Simulation summary

Formula & Symmetry & Functional & Result \\
\hline
tetragonal ZrZnSb2 & P4/mmm & DFT-r2SCAN & orbital-resolved DOS at EF for Zr 4d (eV⁻¹ per Zr atom) 0.55; orbital-resolved DOS at EF for Zn 3d (eV⁻¹ per Zn atom) 0.006; orbital-resolved DOS at EF for Sb 5s (eV⁻¹ per Sb atom) 0.037; orbital-resolved DOS at EF for Sb 5p (eV⁻¹ per Sb atom) 0.25 \\
tetragonal Ti2In & I4/mmm & DFT-r2SCAN & orbital-resolved DOS at EF for Ti 3d (eV⁻¹ per Ti atom) 0.80; orbital-resolved DOS at EF for In 5s (eV⁻¹ per In atom) 0.006; orbital-resolved DOS at EF for In 5p (eV⁻¹ per In atom) 0.22 \\
tetragonal Pd6AgGe & P4/mmm & DFT-r2SCAN & orbital-resolved DOS at EF for Pd 4d (eV⁻¹ per Pd atom) 0.62; orbital-resolved DOS at EF for Ag 4d (eV⁻¹ per Ag atom) 0.12; orbital-resolved DOS at EF for Ge 4s (eV⁻¹ per Ge atom) 0.17; orbital-resolved DOS at EF for Ge 4p (eV⁻¹ per Ge atom) 0.25 \\
cubic titanium monoantimonide & P2_13 & DFT-r2SCAN & orbital-resolved DOS at EF for Ti 3d (eV⁻¹ per Ti atom) 0.89; orbital-resolved DOS at EF for Sb 5s (eV⁻¹ per Sb atom) 0.011; orbital-resolved DOS at EF for Sb 5p (eV⁻¹ per Sb atom) 0.10 \\
monoclinic CoPt & C2/m & DFT-r2SCAN & orbital-resolved DOS at EF for Co 3d (eV⁻¹ per Co atom) 0.94; orbital-resolved DOS at EF for Pt 5d (eV⁻¹ per Pt atom) 0.35 \\
Y5Co3 & I4/mcm & DFT-r2SCAN & orbital-resolved DOS at EF for Y 4d (eV⁻¹ per Y atom) 0.53; orbital-resolved DOS at EF for Co 3d (eV⁻¹ per Co atom) 0.50 \\
rhombohedral Sr4Pt2Cu & R-3m & DFT-r2SCAN & orbital-resolved DOS at EF for Sr 4d (eV⁻¹ per Sr atom) 0.67; orbital-resolved DOS at EF for Pt 5d (eV⁻¹ per Pt atom) 0.13; orbital-resolved DOS at EF for Cu 3d (eV⁻¹ per Cu atom) 0.019 \\
NbV2Sn & Ama2 & DFT-r2SCAN & orbital-resolved DOS at EF for Nb 4d (eV⁻¹ per Nb atom) 0.78; orbital-resolved DOS at EF for V 3d (eV⁻¹ per V atom) 0.91; orbital-resolved DOS at EF for Sn 5s (eV⁻¹ per Sn atom) 0.018; orbital-resolved DOS at EF for Sn 5p (eV⁻¹ per Sn atom) 0.16 \\
tetragonal MgTiRhIn & P4mm & DFT-r2SCAN & orbital-resolved DOS at EF for Ti 3d (eV⁻¹ per Ti atom) 0.48; orbital-resolved DOS at EF for Rh 4d (eV⁻¹ per Rh atom) 0.24; orbital-resolved DOS at EF for In 5s (eV⁻¹ per In atom) 0.016; orbital-resolved DOS at EF for In 5p (eV⁻¹ per In atom) 0.13 \\
monoclinic Zr4Nb2Au3C3 & C2/c & DFT-r2SCAN & orbital-resolved DOS at EF for Zr 4d (eV⁻¹ per Zr atom) 0.72; orbital-resolved DOS at EF for Nb 4d (eV⁻¹ per Nb atom) 0.76; orbital-resolved DOS at EF for Au 5d (eV⁻¹ per Au atom) 0.093; orbital-resolved DOS at EF for C 2p (eV⁻¹ per C atom) 0.15 \\
tetragonal SrRuIrGe2 & I-4m2 & DFT-r2SCAN & orbital-resolved DOS at EF for Sr 4d (eV⁻¹ per Sr atom) 0.33; orbital-resolved DOS at EF for Ru 4d (eV⁻¹ per Ru atom) 0.76; orbital-resolved DOS at EF for Ir 5d (eV⁻¹ per Ir atom) 0.33; orbital-resolved DOS at EF for Ge 4s (eV⁻¹ per Ge atom) 0.052; orbital-resolved DOS at EF for Ge 4p (eV⁻¹ per Ge atom) 0.23 \\
FeCo2Al8 & Immm & DFT-r2SCAN & orbital-resolved DOS at EF for Fe 3d (eV⁻¹ per Fe atom) 0.43; orbital-resolved DOS at EF for Co 3d (eV⁻¹ per Co atom) 0.27; orbital-resolved DOS at EF for Al 3p (eV⁻¹ per Al atom) 0.10 \\